A scandium–tungsten defect pair (Sc_{Hf}–W_{Hf}) in baddeleyite-type HfO2 (charge +1, atom: W with 7 O at 1.86 to 2.21 Å, part of the defect) was studied in HSE06 ΔSCF on r2SCAN geometries (remark: such values missed their lab check, which had only other elements), where its ΔEB(W 4f) relative to W_Hf (q = +2) equals -0.28 eV.